{"compound": "Sr16Ti12O39", "space_group": "P1", "method": "r²SCAN+U", "elastic constant (C11) [GPa]": 273, "elastic constant (C12) [GPa]": 84.2, "elastic constant (C13) [GPa]": 90.3, "elastic constant (C22) [GPa]": 262, "elastic constant (C23) [GPa]": 89.9, "elastic constant (C33) [GPa]": 265}
{"compound": "orthorhombic Y5ScIr6", "space_group": "Cmmm", "method": "r2SCAN meta-GGA", "elastic constant (C11) [GPa]": 206, "elastic constant (C12) [GPa]": 91.6, "elastic constant (C13) [GPa]": 129, "elastic constant (C22) [GPa]": 205, "elastic constant (C23) [GPa]": 129, "elastic constant (C33) [GPa]": 194}
{"compound": "monoclinic CsSb2F11", "space_group": "P21/c", "method": "r2SCAN meta-GGA", "elastic constant (C11) [GPa]": 22.9, "elastic constant (C12) [GPa]": 7.8, "elastic constant (C13) [GPa]": 6.4, "elastic constant (C22) [GPa]": 20.4, "elastic constant (C23) [GPa]": 2.2, "elastic constant (C33) [GPa]": 18.3}
{"compound": "orthorhombic CaBi2TeO8", "space_group": "Cmmm", "method": "r2SCAN meta-GGA", "elastic constant (C11) [GPa]": 301, "elastic constant (C12) [GPa]": 8.7, "elastic constant (C13) [GPa]": 81.5, "elastic constant (C22) [GPa]": 254, "elastic constant (C23) [GPa]": 113, "elastic constant (C33) [GPa]": 275}